DFT results

LAK gives trigonal LuScO$_{3}$ (P3m1) a conduction-band effective mass of 1.06 m₀.